| Formula | Space group | Method | Remark | Energy of formation [eV/atom] |
|---|---|---|---|---|
| MnPt3Ni12 | P4/mmm, tetragonal | HSE06 | doubtful: it includes the strain energy of another functional's geometry | -0.20 |
| CdSnSTe | Cm | PBEsol | - | -0.35 |